| compound | space group | case | theory | remark | calculated widest band gap in the vicinity of the Fermi level [eV] | calculated E_gap (HOMO-LUMO) [eV] | lab value |
|---|---|---|---|---|---|---|---|
| monoclinic ZrTeSe4 | No. 12 | neutral vacancy on the Te sublattice (V_Te), calculated in a cell of 36 atoms | HSE12 | doubtful: the cell, or its vacuum, may be too small for this result | 1.242 | 1.242 | - |
| orthorhombic ZrW2O8 (zirconium tungstate) | No. 31 | Hf substitutional on Zr (Hf_Zr), substitution level 1/4 | r2SCAN+rVV10 | - | 3.963 | 3.963 | undoped ZrW2O8 (P213): band gap 4.0 eV (powder) |